wurtzite zinc oxide, substitutional Se on the O site (Se_O), charge +2, atom: Se with 1 O at 1.94 Å and 4 Zn at 2.39 to 2.61 Å, part of the defect by r²SCAN -> ground-state partial charge on selenium from Bader analysis -0.12 e
InSb (indium antimonide) [F-43m, no. 216], substitutional Se on the Sb site at the (111) intrinsic stacking fault, net charge +1 e by r2SCAN (VASP) -> Bader charge of Se at the site nearest the fault plane -0.8 e, distance from Se on the site closest to the fault plane to its nearest In neighbor 2.823 Å, Se off-site displacement (site nearest the fault plane) 0.01 Å, net atomic charge of Se from Bader analysis, far from the fault -0.8 e, shortest nearest-neighbour distance d(Se–In) at a site remote from the fault 2.821 Å, Se off-site displacement (far from the fault plane) 0.00 Å
SiC (silicon carbide) [F-43m, no. 216], selenium on a silicon site at a coherent twin boundary (CTB) on (111), ortho-twin, in the 0 charge state by r²SCAN -> Bader charge of Se at the site nearest the fault plane 0.44 e, nearest-neighbour distance of Se at the site closest to the fault plane 1.96 Å, net atomic charge of Se from Bader analysis, far from the fault 0.46 e, shortest interatomic distance to Se at a site far from the fault 1.953 Å, V_rel (far from the fault) 5.7 Å3
Si [P63/mmc], Se on Si's site at the I3 (T2) stacking fault on (0001), charge 0 by r2SCAN (VASP) -> Bader charge of Se at the site nearest the fault plane -0.8 e, distance from Se on the site closest to the fault plane to its nearest Si neighbor 2.527 Å, Se off-site displacement (site nearest the fault plane) 0.01 Å, net atomic charge of Se from Bader analysis, far from the fault -0.8 e, shortest nearest-neighbour distance d(Se–Si) at a site remote from the fault 2.526 Å, Se off-site displacement (far from the fault plane) 0.00 Å